Sr2ZnNAs (P2_1/m) | DD-RSH-CAM | calculated E_gap: 1.74 eV